Computed values

Within PBEsol, Sn_{Ga} in CuAu-ordered GaInSb2 in P-4m2 (x_Sn = 25%) is found to have a calculated energy gap between occupied and unoccupied states of 0.000 eV.
Within PBE, neutral Vac_{Si} (site 2 of 2) in rhombohedral Sr3CaSi8 in R32 (24-atom host supercell) is found to have a calculated energy gap between occupied and unoccupied states of 0.000 eV.
Se_{Cl} (next to 1 Ag and 5 Li) in tetragonal Li4AgCl5 in I4/mmm (x_Se = 10%) was studied in HSE06, where its calculated energy gap between occupied and unoccupied states equals 0.000 eV, its total spin magnetic moment of the cell equals 0.998 Bohr magnetons and its largest on-site spin moment equals 0.374 Bohr magnetons.
Within r2SCANh, neutral Vac_{Sn} in monoclinic SnSi2O6 in C2 (36-atom host supercell) is found to have a calculated energy gap between occupied and unoccupied states of 2.826 eV, a total spin magnetic moment of the cell of 4 Bohr magnetons and a largest on-site spin moment of 0.739 Bohr magnetons.
Within PBE, neutral Zn_{i} in trigonal zinc tin arsenide (ZnSnAs2) in P3m1 (36-atom host supercell) is found to have a calculated energy gap between occupied and unoccupied states of 0.000 eV.
Within rVV10, trigonal SbTe in P-3m1 is found to have a calculated energy gap between occupied and unoccupied states of 0.037 eV.
Neutral Vac_{Si} (next to 3 Ge and 1 Sn) in trigonal SnSiGe2 in P3m1 (32-atom host supercell) was studied in PBE+D3, where its calculated energy gap between occupied and unoccupied states equals 0.000 eV.
Within LDA, a neutral Se-on-Te antisite (site 1 of 3) in Mo4SSe4Te3 in P3m1 (48-atom cell) is found to have a calculated energy gap between occupied and unoccupied states of 0.073 eV.
Zn_{Ga} in rhombohedral InGaO3 in R3c (x_Zn = 12.5%) was studied in PBE0+D3(BJ), where its calculated energy gap between occupied and unoccupied states equals 0.000 eV, its total spin magnetic moment of the cell equals 1 Bohr magnetons and its largest on-site spin moment equals 0.118 Bohr magnetons.
Within B3LYP, Sb_{Se} (4-fold site) in tetragonal K4SrSe2F2 in P4/mmm (x_Sb = 12.5%) is found to have a calculated energy gap between occupied and unoccupied states of 1.577 eV, a total spin magnetic moment of the cell of 1 Bohr magnetons and a largest on-site spin moment of 0.309 Bohr magnetons.
Within rSCAN, neutral Vac_{Te} in trigonal MoSeTe in P-3m1 (24-atom host supercell) is found to have a calculated energy gap between occupied and unoccupied states of 0.000 eV.
Within HSE06@PBE, neutral Vac_{Ge} (site 2 of 2) in orthorhombic K3AuGe4 in Pmmn (32-atom host supercell) is found to have a calculated energy gap between occupied and unoccupied states of 0.707 eV.